* rutile IrO2: SevenNet-0 (machine-learned potential) c44 59.00 GPa
* RhAuSn2 (space group P-3m1): PET-OMat-S (machine-learned potential) c44 40.37 GPa, Poisson's ratio (Voigt–Reuss–Hill average) 0.330, polycrystalline P-wave velocity 3.617 km s⁻¹, transverse elastic wave velocity in the polycrystal 1.821 km s⁻¹, elastic-constant Debye temperature T_D 219.1 K
* VNiSi4 (space group R-3m, no. 166): MACE-MPA-0 (machine-learned potential) c44 86.82 GPa
* WZ InAs: LDA (remark: doubtful) c44 21.80 GPa, Poisson's ratio (Voigt–Reuss–Hill average) 0.317, empirical Vickers hardness estimate 3.840 GPa, polycrystalline P-wave velocity 4.062 km s⁻¹, transverse elastic wave velocity in the polycrystal 2.102 km s⁻¹, elastic-constant Debye temperature T_D 232.5 K; vs experimental value: InAs (F-43m): Poisson's ratio = 0.28 (polycrystal), Knoop hardness = 381 kgf/mm² (300 K), longitudinal speed of sound = 4.2 km/s, transverse speed of sound = 2.35 km/s; InAs (sphalerite, F-43m): Debye temperature = 249 K